Computed values

At the GW (G0W0 from r2SCAN) level, Cu4SnP10 [R3m] shows a calculated E_g^dir of 1.43 eV, a calculated band gap with SOC of 0.98 eV and a calculated minimum direct band gap with spin-orbit coupling of 1.43 eV.